Simulation summary

A substitutional Zr impurity at the W site (site 1 of 2) in orthorhombic TiTaW2Co12 (space group Amm2) (substituted fraction x = 1/4) was studied in r2SCAN+SOC, where its DOS within ~0.4 eV of EF equals 0.821 states/eV per atom.
Within HSE, a substitutional Nb impurity at the Sn site in hexagonal Ti3Sn (substituted fraction x = 1/6) is found to have a DOS within ~0.4 eV of EF of 0.727 states/eV per atom.
Within HSE, Sn substituting for In in Np2Pd2In (space group P4/mbm) (1 in 6) (remark: not the ground state; doubtful: the cells may be in different spin or electronic states, so their differences needn't come from the stated change) is found to have a DOS within ~0.4 eV of EF of 0.476 states/eV per atom, a spin polarization around the Fermi energy of 11.67 % and a net spin magnetic moment per cell of 48.36 μ_B.
Within HSE, a substitutional Au impurity at the Mg site (13-fold site) in hexagonal Mg6CoSn2 (space group P-62m) (substituted fraction x = 1/18) is found to have a DOS within ~0.4 eV of EF of 0.280 states/eV per atom.
Within AM05, a substitutional Co impurity at the Au site in A15 V3Au (space group Pm-3n) (substituted fraction x = 1/8) is found to have a DOS within ~0.4 eV of EF of 1.391 states/eV per atom.
Within TM, Sr2Mg5Si3 (space group P4mm) is found to have a DOS within ~0.4 eV of EF of 0.296 states/eV per atom.
Within r²SCAN, Co substituting for Fe in BaFeO3 (space group Pm-3m) (12.5% Co) is found to have a DOS within ~0.4 eV of EF of 0.221 states/eV per atom, a net spin magnetic moment per cell of 29.71 μ_B and a max. atomic spin moment ms of 3.336 μ_B.
Neutral interstitial Y in monoclinic Y3Pt4Ge4 (space group C2/m) (periodic cell with 33 atoms) was studied in HSE, where its DOS within ~0.4 eV of EF equals 0.289 states/eV per atom.
Neutral antisite Pt on the Mn sublattice in orthorhombic MnPt2Ni5 (space group Pmmm) (periodic cell with 32 atoms) was studied in GGA-PBEsol, where its DOS within ~0.4 eV of EF equals 1.475 states/eV per atom, its spin polarization around the Fermi energy equals -22.12 %, its net spin magnetic moment per cell equals 22.8 μ_B and its max. atomic spin moment ms equals 3.283 μ_B.
Neutral interstitial N in orthorhombic Ti3GeN (space group Cmcm) (periodic cell with 30 atoms) was studied in HISS, where its DOS within ~0.4 eV of EF equals 0.356 states/eV per atom.
Within rSCAN, tetragonal Y2Pd3Ga4Al (space group P-4m2) is found to have a DOS within ~0.4 eV of EF of 0.467 states/eV per atom.
Hg substituting for Ga (9-fold site) in SrPt6Ga4 (space group P-6m2) (1 in 12) was studied in GGA-PBEsol, where its DOS within ~0.4 eV of EF equals 0.344 states/eV per atom.
Au substituting for Pd in CaPt3PdB (space group P6/mmm) (1 in 6) was studied in r²SCAN, where its DOS within ~0.4 eV of EF equals 0.391 states/eV per atom.
Ag substituting for Au in Zr2AuAl2 (space group C2/m) (1 in 6) was studied in HISS, where its DOS within ~0.4 eV of EF equals 0.395 states/eV per atom.
A substitutional In impurity at the Mo site in trigonal NbMoSi2C4 (space group P3m1) (substituted fraction x = 1/4) was studied in GGA-PBEsol (remark: doubtful: the average over energy may be far from the value at the Fermi level itself, and can even change the other way), where its DOS within ~0.4 eV of EF equals 0.428 states/eV per atom.
A neutral Ni vacancy in Hf3Rh3Ni2B (space group P-62m) (27-atom cell) was studied in r2SCAN+rVV10, where its DOS within ~0.4 eV of EF equals 0.440 states/eV per atom.
Neutral antisite Zr on the Sb sublattice in tetragonal Sc3ZrSb2 (space group P-4m2) (periodic cell with 24 atoms) was studied in GGA-PBEsol, where its DOS within ~0.4 eV of EF equals 0.913 states/eV per atom.
orthorhombic CaNi2P4 (space group Fddd) was studied in GGA-PBEsol, where its DOS within ~0.4 eV of EF equals 0.385 states/eV per atom, its shear modulus (VRH average) equals 43.31 GPa, its polycrystalline Young's modulus (Hill) equals 115.8 GPa, its ν (Hill average) equals 0.336, its longitudinal acoustic velocity (polycrystalline average) equals 6.469 km s⁻¹ and its aggregate shear-wave velocity VS equals 3.213 km s⁻¹.
Within HSE, a neutral missing Ba atom (site 1 of 2) in trigonal Ba3NbFe2O9 (space group P-3m1) (periodic cell with 30 atoms) (remark: doubtful: the average over energy may be far from the value at the Fermi level itself, and can even change the other way) is found to have a DOS within ~0.4 eV of EF of 0.137 states/eV per atom and a spin polarization around the Fermi energy of 31.23 %.
Within GGA-PBEsol, tetragonal MgZr2In (space group P4/mmm) is found to have a DOS within ~0.4 eV of EF of 0.822 states/eV per atom.
A substitutional Cd impurity at the Si site in trigonal Fe2Si (space group P-3m1) (substituted fraction x = 1/12) was studied in GGA-PBEsol, where its DOS within ~0.4 eV of EF equals 0.773 states/eV per atom, its spin polarization around the Fermi energy equals 19.72 %, its net spin magnetic moment per cell equals 23.27 μ_B and its max. atomic spin moment ms equals 2.496 μ_B.
Within HSE, a substitutional Zn impurity at the Ga site (5-fold site) in tetragonal SrPtCuGa2 (space group P4/nmm) (25% Zn doping) is found to have a DOS within ~0.4 eV of EF of 0.376 states/eV per atom.
Within vdW-DF2, a substitutional Ba impurity at the Sr site in trigonal SrCaAu2Sn2 (space group P-3m1) (substituted fraction x = 1/6) (remark: doubtful) is found to have a DOS within ~0.4 eV of EF of 0.405 states/eV per atom.
hexagonal ScTiSnN (space group P63mc) was studied in HSE, where its DOS within ~0.4 eV of EF equals 0.391 states/eV per atom.
Within GGA-PBEsol, neutral interstitial O in tetragonal TaRh (space group P4/nmm) (periodic cell with 32 atoms) is found to have a DOS within ~0.4 eV of EF of 0.802 states/eV per atom.
tetragonal Sc4PtIn3 (space group P4/mmm) was studied in r²SCAN, where its DOS within ~0.4 eV of EF equals 0.756 states/eV per atom.
orthorhombic LaBiRu2O6 (space group Imm2) was studied in GGA-PBEsol, where its DOS within ~0.4 eV of EF equals 0.676 states/eV per atom, its spin polarization around the Fermi energy equals -24.20 % and its max. atomic spin moment ms equals 0.441 μ_B.
Within HSE, La3TiAl2O9 (space group Cmmm) (remark: doubtful: the run may have ended in a false, metastable or unconverged electronic or spin state) is found to have a DOS within ~0.4 eV of EF of 0.067 states/eV per atom and a spin polarization around the Fermi energy of 82.97 %.
Neutral antisite vanadium on the Rh sublattice in rhombohedral Hf2V3Rh (space group R-3m) (periodic cell with 24 atoms) was studied in GGA-PBEsol, where its DOS within ~0.4 eV of EF equals 1.177 states/eV per atom.
Within TM, a neutral missing Ag atom (5-fold site) in tetragonal La2Ag3InAl4 (space group P-4m2) (periodic cell with 30 atoms) is found to have a DOS within ~0.4 eV of EF of 0.509 states/eV per atom.
A neutral N vacancy (site 3 of 3) in ScHf4N5 (space group R-3m) (30-atom cell) was studied in HSE, where its DOS within ~0.4 eV of EF equals 0.247 states/eV per atom.
A neutral missing Al atom (next to 8 Al, 2 Cu and 2 Ti) in tetragonal TiAgCuAl9 (space group P4mm) (periodic cell with 24 atoms) was studied in mBEEF, where its DOS within ~0.4 eV of EF equals 0.451 states/eV per atom.